DFT results

With r2SCAN meta-GGA, we obtain for spinel MgRh2O4 (space group Fd-3m) a B/G of 3.26, a longitudinal speed of sound of 6.51 km s⁻¹, a shear wave velocity of 3.04 km s⁻¹, an average acoustic velocity of 3.42 km s⁻¹, a characteristic Debye temperature Θ of 455 K and a κL,min of 1.4 W m-1 K-1.
Calculations on Sc5Si2Bi2 (space group Cmce) with r2SCAN meta-GGA (remark: metallic, and in good metals electrons carry most of the heat) yield a B/G of 1.63, a longitudinal speed of sound of 4.80 km s⁻¹, a shear wave velocity of 2.79 km s⁻¹, an average acoustic velocity of 3.09 km s⁻¹, a characteristic Debye temperature Θ of 327 K and a κL,min of 0.73 W m-1 K-1.
Calculations on Sc2FeNiC (space group P4/mmm) with r2SCAN meta-GGA (remark: metallic, and in good metals electrons carry most of the heat) yield a B/G of 1.76, a longitudinal speed of sound of 6.63 km s⁻¹, a shear wave velocity of 3.77 km s⁻¹, an average acoustic velocity of 4.19 km s⁻¹, a characteristic Debye temperature Θ of 509 K and a κL,min of 1.3 W m-1 K-1.
With r2SCAN meta-GGA, we obtain for TbOCl (space group P4/nmm) a B/G of 2.08, a longitudinal speed of sound of 4.51 km s⁻¹, a shear wave velocity of 2.44 km s⁻¹, an average acoustic velocity of 2.72 km s⁻¹, a characteristic Debye temperature Θ of 315 K and a κL,min of 0.79 W m-1 K-1.
With r2SCAN meta-GGA, we obtain for CaRuAl11 (space group C2/m) (remark: metallic, and in good metals electrons carry most of the heat) a B/G of 1.89, a longitudinal speed of sound of 6.96 km s⁻¹, a shear wave velocity of 3.88 km s⁻¹, an average acoustic velocity of 4.32 km s⁻¹, a characteristic Debye temperature Θ of 502 K and a κL,min of 1.2 W m-1 K-1.
With r2SCAN meta-GGA, we obtain for Co2NiPt3 (space group Cmmm) (remark: metallic, and in good metals electrons carry most of the heat) a B/G of 2.18, a longitudinal speed of sound of 4.81 km s⁻¹, a shear wave velocity of 2.56 km s⁻¹, an average acoustic velocity of 2.87 km s⁻¹, a characteristic Debye temperature Θ of 360 K and a κL,min of 0.99 W m-1 K-1.
With r2SCAN meta-GGA, we obtain for La2IrPt3Ga4 (space group P-4m2) (remark: metallic, and in good metals electrons carry most of the heat) a B/G of 3.76, a longitudinal speed of sound of 3.98 km s⁻¹, a shear wave velocity of 1.76 km s⁻¹, an average acoustic velocity of 1.99 km s⁻¹, a characteristic Debye temperature Θ of 221 K and a κL,min of 0.58 W m-1 K-1.
With r2SCAN+rVV10, we obtain for Cs2GeCl6 (space group Fm-3m) a B/G of 1.88, a longitudinal speed of sound of 2.76 km s⁻¹, a shear wave velocity of 1.54 km s⁻¹, an average acoustic velocity of 1.71 km s⁻¹, a characteristic Debye temperature Θ of 166 K and a κL,min of 0.34 W m-1 K-1.